HSE06 on r2SCAN+rVV10 geometries predicts that wurtzite-type GaN with zinc substituted on 25% and tin on 25% of the cation sites (stress-free, Ga24Zn12Sn12N48 SQS supercell, one configuration) (remark: this method missed its lab check) has a calculated E_g (counting any defect levels) of 1.19 eV.

DFT-PBEsol gives Mn_6 cluster on α-cristobalite SiO2(101) functionalized with F at 4.9 per nm² (lowest-lying isomer found, unreacted with the support) (remark: the same calculation in r2SCAN+rVV10 missed its lab check; rests on an intact structure that is metastable against reacting with the surface; its magnetic state differs between methods) an E_b = [n E_adatom/slab − E_cluster/slab − (n − 1) E_slab]/n of 2.02 eV, a single-atom removal energy, referenced to an isolated adatom on the surface of 3.02 eV, a cohesive energy per atom of the adsorbed cluster, including its bonding to the surface, vs. free atoms (positive = bound) of 2.08 eV, a binding energy relative to separate adsorbed clusters of 4 and 2 atoms (positive if bound) of 4.68 eV and a binding energy relative to separate adsorbed clusters of 3 and 3 atoms (positive if bound) of 4.39 eV.